Crystal  Space group  Method  Remark  Computed band gap [eV]
Y2Co7B3  P6/mmm  r2SCAN  -  0.00
Li5AgS3  Imm2  DD-r2SCANH with spin-orbit coupling  -  4.57
MnFeScTe3  P-6c2  r2SCAN  -  0.00
cesium rubidium nickel fluoride Cs4Rb3Ni2F11  I4/mmm, no. 139  r2SCAN+U  -  5.04
beryllium gallium carbide Be2GaC  P-3m1, no. 164  r2SCAN  -  0.00
BeSO4 (anhydrous beryllium sulfate)  P-43n, no. 218  r2SCAN  -  7.52
rubidium gold bromide RbAu2Br7  C2/c, no. 15  HSE06  -  1.40
CsTaCl6 (caesium hexachlorotantalate)  F-43m, no. 216  rev-vdW-DF2  -  2.69
Bi2TeBr  R-3m, no. 166  HSE06  -  0.00
LiTaOF4  C2/m  HSE06  -  6.15
thorium tantalum nitride Th2Ta5N9  P4/mmm, no. 123  r2SCAN  -  0.00
B2H5Cl  P21/m  HSE06  -  6.34
NaAgS  F-43m  r2SCAN+rVV10  -  0.71
Tl2PrAg3Te4  Pnma  HSE06  4f levels left out  1.46
CaHf3Se6Cl2  R-3m, no. 166  DD-r2SCANH with spin-orbit coupling  -  1.50
strontium mercury fluoride Sr2HgF6  I4/mmm, no. 139  HSE06  -  4.60